Formula	Space group	Method	Transverse elastic wave velocity [km/s]	Debye temperature θD [K]
spinel CuRh2S4	Fd-3m	r2SCAN	2.56	334